Calculated properties

| Compound | Case | Method | Effective coordination number (ECN) of Ce | Mean bond length at Ce sites [Å] | Effective coordination number (ECN) of Hf | Mean bond length at Hf sites [Å] | Effective coordination number (ECN) of Zr | Mean bond length at Zr sites [Å] |
|---|---|---|---|---|---|---|---|---|
| Hf0.5Zr0.5O2:Ce (Pca2₁, Ce on 6.25% of cation sites) | in-plane lattice fixed to the polar phase's (111) plane at -2% biaxial strain, most stable orientation of this phase, one Hf15Zr15Ce2O64 special quasirandom structure | r²SCAN+rVV10 | 6.7 | 2.251 | 6.8 | 2.121 | 6.8 | 2.134 |